Calculated properties

Formula  System  Theory  Remark  Result
a-InGaZnO (In:Ga:Zn = 1:1:2)  O atom (bonded to 2 Ga and 2 Zn; 2.51 Å from the defect) at interstitial H (charge -1; as H on metal; nearest metals Zn at 1.7 Å, Ga at 1.7 Å, Zn at 2.9 Å, Zn at 3.0 Å and In at 3.3 Å)  r²SCAN  such values missed their lab check; a learned potential made the glass; usually not the lowest form at this charge; includes a lasting rearrangement of the glass  ¹⁷O quadrupole coupling constant (C_Q) 2.75 MHz; EFG tensor asymmetry 0.64
amorphous In2O3  O atom (bonded to 3 In at 2.08 to 2.21 Å), defect-free, quenched sample 2  LAK on r2SCAN geometries  such values missed their lab check; a learned potential made the glass  ¹⁷O quadrupole coupling constant (C_Q) 5.21 MHz
low-density a-InGaZnO4 (ρ = 5.53 g/cm³)  O atom (bonded to 1 In, 2 Ga and 1 Zn at 1.88 to 2.16 Å), quenched, defect-free, sample ID 3  HSE06 on r2SCAN geometries  such values missed their lab check; a learned potential made the glass  ¹⁷O quadrupole coupling constant (C_Q) 2.38 MHz
amorphous In-Ga-Zn oxide (In:Ga:Zn = 3:2:1)  O atom (bonded to 4 In; 3.26 Å from the defect) at interstitial H (charge -1; as H on metal; nearest metals In at 1.7 Å, Zn at 2.8 Å, In at 3.1 Å, Ga at 3.2 Å and Ga at 3.2 Å)  r²SCAN  such values missed their lab check; a learned potential made the glass; usually not the lowest form at this charge  ¹⁷O quadrupole coupling constant (C_Q) 1.47 MHz; EFG tensor asymmetry 0.86
amorphous indium-gallium oxide (1:1 In:Ga)  O atom (bonded to 3 In and 1 Ga; 3.19 Å from the defect) at an O vacancy (charge 0; the missing O was bonded to 1 In and 3 Ga; nearest metals In at 1.5 Å, Ga at 1.6 Å, Ga at 2.7 Å, Ga at 2.7 Å and Ga at 3.1 Å)  HSE06 on r2SCAN geometries  such values missed their lab check; a learned potential made the glass; includes a lasting rearrangement of the glass  ¹⁷O quadrupole coupling constant (C_Q) 3.72 MHz
amorphous Ga2O3  O atom (bonded to 3 Ga; 3.14 Å from the defect) at an O vacancy holding two H (charge 0; as two H on metals; the missing O was bonded to 3 Ga; nearest metals Ga at 1.8 Å, Ga at 1.8 Å, Ga at 2.5 Å, Ga at 3.1 Å and Ga at 3.5 Å)  LAK on r2SCAN geometries  such values missed their lab check; a learned potential made the glass  ¹⁷O quadrupole coupling constant (C_Q) 5.85 MHz
amorphous indium-zinc oxide (1:2 In:Zn)  O atom (bonded to 3 In and 1 Zn; 2.72 Å from the defect) at interstitial H (charge +1; as a hydroxyl; nearest metals Zn at 2.3 Å, Zn at 2.4 Å, In at 2.4 Å, Zn at 2.4 Å and In at 2.8 Å)  r²SCAN  such values missed their lab check; a learned potential made the glass  ¹⁷O quadrupole coupling constant (C_Q) -2.35 MHz; EFG tensor asymmetry 0.61
a-InGaZnO (In:Ga:Zn = 2:2:1)  O atom (bonded to 1 In, 1 Ga and 1 Zn; 1.67 Å from the defect) at interstitial H (charge +1; as a hydroxyl; nearest metals Ga at 2.3 Å, Ga at 2.4 Å, Ga at 2.6 Å, Zn at 2.7 Å and In at 2.7 Å)  r²SCAN  such values missed their lab check; a learned potential made the glass  ¹⁷O quadrupole coupling constant (C_Q) 4.32 MHz; EFG tensor asymmetry 0.85